[LDA] epsilon-Cu3Sn [Pmmn], +1.5% biaxial strain in the (001) plane, other dimensions held: average nearest-neighbor distance ⟨d_NN⟩ = 2.583 Å, smallest first-neighbour distance of copper = 2.545 Å, largest Cu–ligand distance in the first coordination shell = 2.947 Å
[PBE] hexagonal Fe3GeS4O [P-6m2], +2.4% biaxial strain in the (0001) plane, other dimensions held: average nearest-neighbor distance ⟨d_NN⟩ = 2.251 Å, smallest first-neighbour distance of sulfur = 2.344 Å, largest S–ligand distance in the first coordination shell = 2.525 Å
[PBEsol] hexagonal Ti4CdAlC2 [P-6m2], +1.6% biaxial strain in the (10-10) plane, other dimensions held: average nearest-neighbor distance ⟨d_NN⟩ = 2.317 Å, smallest first-neighbour distance of cadmium = 3.062 Å, largest Cd–ligand distance in the first coordination shell = 3.099 Å
[PBE+D3(BJ)] VAsCl [Amm2], -2.4% uniaxial strain along [001], other dimensions held: average nearest-neighbor distance ⟨d_NN⟩ = 2.461 Å, smallest first-neighbour distance of chlorine = 2.359 Å, largest Cl–ligand distance in the first coordination shell = 2.382 Å
[PBE] trigonal InAlP2 [P3m1], +1% biaxial strain in the (0001) plane, other dimensions held: average nearest-neighbor distance ⟨d_NN⟩ = 2.459 Å, smallest first-neighbour distance of phosphorus = 2.390 Å, largest P–ligand distance in the first coordination shell = 2.596 Å
[PBEsol] TaSe2, atomically thin sheet, +2% uniaxial strain in its plane, at right angles to a shortest lattice vector: average nearest-neighbor distance ⟨d_NN⟩ = 2.586 Å, distance between the outermost atomic planes = 3.324 Å, smallest first-neighbour distance of selenium = 2.586 Å, largest Se–ligand distance in the first coordination shell = 2.605 Å, resulting in-plane strain in the transverse direction = -0.649 %
[PBEsol] CsCl-type RbI [Pm-3m], +2% biaxial strain in the (001) plane, other dimensions held: average nearest-neighbor distance ⟨d_NN⟩ = 3.820 Å, smallest first-neighbour distance of rubidium = 3.820 Å, largest Rb–ligand distance in the first coordination shell = 3.820 Å
[PBEsol] triclinic HgGa2S4 [P1] (remark: doubtful): average nearest-neighbor distance ⟨d_NN⟩ = 2.303 Å
[PBE+D3(BJ)] Mo4S7Se [P3m1], -1.5% biaxial strain in the (0001) plane, other dimensions held: average nearest-neighbor distance ⟨d_NN⟩ = 2.400 Å, smallest first-neighbour distance of molybdenum = 2.384 Å, largest Mo–ligand distance in the first coordination shell = 2.506 Å
[PBE+D3(BJ)] trigonal ZrPt3Se5Te3 [P3m1], +2% biaxial strain in the (0001) plane, other dimensions held: average nearest-neighbor distance ⟨d_NN⟩ = 2.650 Å, smallest first-neighbour distance of selenium = 2.568 Å, largest Se–ligand distance in the first coordination shell = 2.743 Å
[LDA] LaNdO3 [P3m1], +1.6% biaxial strain in the (0001) plane, other dimensions held: average nearest-neighbor distance ⟨d_NN⟩ = 2.366 Å, smallest first-neighbour distance of oxygen = 2.281 Å, largest O–ligand distance in the first coordination shell = 3.073 Å
[PBEsol] tetragonal LaFeSi [P4/nmm], +1% uniaxial strain along [110], other dimensions held: average nearest-neighbor distance ⟨d_NN⟩ = 2.536 Å, smallest first-neighbour distance of lanthanum = 2.986 Å, largest La–ligand distance in the first coordination shell = 3.285 Å